DFT results

Crystal & Space group & System & Method & Remark & Result \\
\hline
MnCoPt2Pd2Ni2 & Pmmm & 1 + 1 superlattice & DFT-PBEsol & - & magnetic moment 1.04 μB/atom \\
rhombohedral Zn$_{3}$S$_{2}$Se & R3 & - & DFT-PBE & doubtful: it includes the strain energy of another functional's geometry & formation energy -0.78 eV/atom \\
CoPdNi2Ge2Si2 & Pm & 1 + 1 superlattice & DFT-PBEsol & - & computed band gap 0.00 eV \\
tetragonal TiRu$_{2}$Al & P4/mmm & - & revPBE & doubtful: the average over energy may be far from the value at the Fermi level itself, and can even change the other way & density of states within about 0.4 eV of the Fermi level 0.563 states/eV per atom \\